Computed values

According to DFT-PBEsol, CdK2GeSe4(001) surface (I-42m, #121) (16.9 Å thick film) has an ionization potential of 5.36 eV. At the DFT-PBEsol level, the point defect Pb_Ag in Ag2SiTe3 (Cm, #8) (sublattice concentration 1/12) shows a calculated gap between filled and empty levels of 0.000 eV. At the PBEsol+DMFT level, VCsI3 (P63/mmc, #194) (remark: not the ground state) shows a largest lasting moment of a d shell in the paramagnet of 3.005 μB and a largest instantaneous moment of a d shell of 3.091 μB. According to r2SCAN+rVV10, the neutral point defect Va_Nb in NbSrO3 (I4/mcm, #140) (supercell size: 30 atoms, reference: pure elements) has a defect formation energy of 2.62 eV.